isolated slab with 2 metal-atom layers built from bulk ferroelectric Pca21 Hf₀.₅Zr₀.₅O₂ in the (001) orientation, 1 × (F⁻ adsorbate on the positive side, substitutional F at an O site on the negative side) per 26 Å² cell, Hf and Zr occupying alternate planes, polar along c | HSE06 on r²SCAN+rVV10 geometries (remark: not checked against measurements; it may have no barrier to the lower form; only metastable) | surface energy (mean of both faces, relative to the crystal and free HF and H2O at 0 K) 0.9 J/m² | energy relative to the bulk monoclinic (P21/c) phase and free HF and H2O at 0 K 771.0 meV per cation | vacuum level at the polarization's positive face minus that at its negative face 0.04 eV